Simulation summary

We ran HSE06 on Ba2Se3 [I41md] and found that its calculated band gap is 1.64 eV. We ran TASK on AsBiIn2(110) surface [I-42d, No. 122] (9.2 Å thin film) and found that its calculated band gap is 1.08 eV. When the (11-20) surface of RbZnP [P63/mmc] (6.1 Å film) is calculated with r2SCAN, the calculated band gap is 1.42 eV. We ran HSE06 on CuPtTaZn [F-43m, No. 216] and found that its calculated band gap is 0.00 eV. When ordered PbSnS0.5Te0.25Se1.25 [Pm, No. 6] is calculated with PBEsol, the calculated band gap is 0.00 eV. When AgCuInPd2(11-20) surface [R3m, No. 160] (8.7 Å thin film) is calculated with HSE06, the calculated band gap is 0.00 eV. We ran HSE06 on the (100) surface of Hf6MoAl [I4/mmm] (6.8 Å film) and found that its calculated band gap is 0.00 eV. We ran PBEsol on Ru3V(111) surface [Pm-3m, No. 221] (6.5 Å thin film) and found that its calculated band gap is 0.00 eV. When Al2CuRu3(11-20) surface [P-3m1, No. 164] (4.2 Å thin film) is calculated with HSE06, the calculated band gap is 0.00 eV. We ran DSH on Bi3Mo4N12Y [C2, No. 5] and found that its calculated band gap is 1.75 eV. We ran r2SCAN+D3(BJ)-ATM+SOC on CaF6GaLi(11-20) surface [P312, No. 149] (5.1 Å thin film) and found that its calculated band gap is 6.07 eV. We ran HSE06 on a (10-10)-oriented slab of Ge3La2Mg6 (thickness ≈ 7 Å, indices referred to the ordered cell, Sn substituted for the outermost Ge) and found that its calculated band gap is 0.00 eV.